Simulation summary

ZnSnO₂ [I4mm] by PBE+D3(BJ) => volume per atom 16.2 A^3/atom